crystal  case  theory  remark  result
wz-Al₀.₆₇Sc₀.₃₃N with a cation-site Y concentration of 16.7%  (0001) film, +3% biaxial strain, one Al₂₄Sc₁₆Y₈N₄₈ SQS  r²SCAN+rVV10  -  mean in-plane Born effective charge of Al (plane normal to c) 2.70 e; mean Z*∥(Al), parallel to c 2.86 e; mean in-plane Born effective charge of Sc (plane normal to c) 3.01 e; mean Z*∥(Sc), parallel to c 3.46 e; mean in-plane Born effective charge of Y (plane normal to c) 3.19 e; mean Z*∥(Y), parallel to c 3.60 e
β-phase Si₃N₄(0001) covered by 6.0 OH and 6.0 NH per nm²  reaction Hacac → acac* + H* (by O-H scission, opening one of the surface's Si-N bonds; Hacac = acetylacetone (enol)), A = 1.50 nm² per cell  r²SCAN+rVV10  not checked against measurements; the slab has a lower form  reaction energy before product desorption, relative to the separated reactants 0.74 eV
ZrO₂ in the antipolar Pbca structure, dual-substituted on the cation sublattice with 6.25% Y and 6.25% Nb  epitaxially strained to the (001) plane of the polar phase at 0% biaxial strain, in its own lowest-energy orientation, single Zr₂₈Y₂Nb₂O₆₄ SQS  r²SCAN+rVV10  -  average effective coordination number of Y 6.9; average bond length of Y 2.265 angstrom; average effective coordination number of Zr 6.8; average bond length of Zr 2.149 angstrom; average effective coordination number of Nb 6.7; average bond length of Nb 2.053 angstrom
the reaction N(CH3)2* + N2H4* → HN(CH3)2* + NH2NH* on Hf/N-terminated HfN(100)  -  harmonic transition-state theory on r²SCAN+rVV10//rev-vdW-DF2  the same calculation in rev-vdW-DF2 missed its lab check on barriers; the program warned about an electronic state; a lower minimum than the products' lies just after the saddle  common logarithm of the rate constant of the back reaction in s⁻¹ per site, at 300 °C and unit coverages 11.2